LDA run on Ru5CoAl6 in P4/mmm, neutral Ru vacancy (VRu) (site 2 of 3), relative to the pure elements, supercell of 24 atoms (remark: doubtful: it includes the strain energy of another functional's geometry) finished: formation energy = 1.48 eV
BEEF-vdW run on Pb10S9Se in C2/m, neutral S vacancy (VS) (site 1 of 5), relative to the pure elements, supercell of 40 atoms (remark: doubtful: it includes the strain energy of another functional's geometry) finished: formation energy = 2.06 eV
SevenNet-0 (machine-learned potential) run on SrCa2Ag9 in C2/m, neutral Ca-on-Ag antisite (CaAg) (site 1 of 3), relative to the pure elements, supercell of 36 atoms finished: formation energy = 0.62 eV
HSE06 run on Pt2SSe in P-4m2, neutral S vacancy (VS), relative to the pure elements, supercell of 32 atoms (remark: doubtful: it includes the strain energy of another functional's geometry) finished: formation energy = 4.08 eV
rev-vdW-DF2 run on Zr3Pt4Sb4 in I-42m, neutral Zr vacancy (VZr) (site 1 of 2), relative to the pure elements, supercell of 33 atoms (remark: doubtful: it includes the strain energy of another functional's geometry) finished: formation energy = 4.57 eV
MS-PBEl run on Ba3ScBi2O9 in P-3m1, neutral Sc-on-Ba antisite (ScBa) (site 2 of 2), relative to the pure elements, supercell of 30 atoms (remark: doubtful: it includes the strain energy of another functional's geometry) finished: formation energy = 0.81 eV
SOGGA run on Sc2SiS in Cmcm, neutral Si interstitial (Si_i), relative to the pure elements, supercell of 32 atoms (remark: doubtful: it includes the strain energy of another functional's geometry) finished: formation energy = 3.70 eV
PET-OMAD-S (machine-learned potential) run on MgV2Ga4 in I4/mmm, neutral Mg vacancy (Vac_Mg), relative to the pure elements, supercell of 28 atoms finished: formation energy = 0.55 eV
HSE06 run on LaTi2Rh2 in I4/mmm, neutral La-on-Ti antisite (LaTi), relative to the pure elements, supercell of 25 atoms (remark: doubtful: it includes the strain energy of another functional's geometry) finished: formation energy = 1.34 eV
r2SCAN+D4 run on NaZnSO4F in C2/c, neutral Na vacancy (VNa), relative to the pure elements, supercell of 32 atoms finished: formation energy = 5.74 eV
MACE-MPA-0 (machine-learned potential) run on double perovskite LiLa2ReO6, neutral Re vacancy (VRe), relative to the pure elements, supercell of 40 atoms finished: formation energy = 1.27 eV
r2SCAN run on HfSnO4 in P-421m, neutral Sn-on-Hf antisite, 24-atom cell, from the pure elements (remark: doubtful) finished: formation energy = 5.52 eV
r2SCAN run on BaZn2Al in R-3m, neutral Zn-on-Al antisite (ZnAl), relative to the pure elements, supercell of 32 atoms finished: formation energy = 0.00 eV
SevenNet-0 (machine-learned potential) run on SnGe3Si6 in Imm2, neutral Ge vacancy (VGe) (site 3 of 3), relative to the pure elements, supercell of 30 atoms (remark: doubtful: a label or description may not fit the structure that was computed) finished: formation energy = 0.87 eV
rVV10 run on Zr2SnPtSe8 in P3m1, neutral Pt-on-Zr antisite (PtZr) (site 1 of 2), relative to the pure elements, supercell of 36 atoms finished: formation energy = 3.69 eV
r2SCAN+D4 run on MgAl2Se4 in I-4, neutral Se interstitial (Se_i), relative to the pure elements, supercell of 56 atoms (remark: doubtful: it includes the strain energy of another functional's geometry) finished: formation energy = 1.68 eV
PBEsol run on GaAl2N2P in P1, neutral P vacancy (VP) (next to 3 Al and 1 Ga), relative to the pure elements, supercell of 24 atoms finished: formation energy = 1.82 eV
r2SCAN+rVV10 run on MgPd3O6 in Cmmm, neutral Mg vacancy (VMg), relative to the pure elements, supercell of 40 atoms finished: formation energy = 8.53 eV
PET-MAD-S 1.6 (machine-learned potential) run on Ge2Si in C2221, neutral Ge-on-Si antisite, 24-atom cell, Ge-rich finished: formation energy = 0.61 eV
MACE-MPA-0 (machine-learned potential) run on Zr3NiAuCuAl3 in P3, neutral interstitial B (B_i), relative to the pure elements, supercell of 27 atoms finished: formation energy = 0.72 eV
vdW-DF3-opt2 run on La3Se2S in P-3m1, neutral La vacancy (VLa) (next to 6 Se), relative to the pure elements, supercell of 24 atoms (remark: doubtful: it includes the strain energy of another functional's geometry) finished: formation energy = 2.02 eV
PET-OMat-S (machine-learned potential) run on Ti2FeRh5B2 in P4/mbm, neutral Fe-on-Ti antisite (FeTi), relative to the pure elements, supercell of 40 atoms finished: formation energy = 1.97 eV
r2SCAN+rVV10 run on In7GaPAs7 in P1, neutral Ga-on-As antisite (GaAs) (site 4 of 7), relative to the pure elements, supercell of 32 atoms (remark: doubtful: it includes the strain energy of another functional's geometry) finished: formation energy = 1.94 eV
r2SCAN run on Sc4IrCo2 in R-3m, neutral Co-on-Ir antisite, 28-atom cell, from the pure elements finished: formation energy = 1.89 eV